Computed values

* alpha-quartz SiO₂, Mg_{Si}–Mg_{Si} center: HSE06 (remark: Mg_Si–Mg_Si can rearrange into a lower defect) association energy (positive = bound) for Mg_{Si}⁻ + Mg_{Si}⁻ -> (Mg_{Si}-Mg_{Si})²⁻ 1.18 eV
* FePdTeO6 in P42nm, (101) surface, ending in O over FeO, from the bulk band edges: r2SCAN valence band maximum below the vacuum level 6.55 eV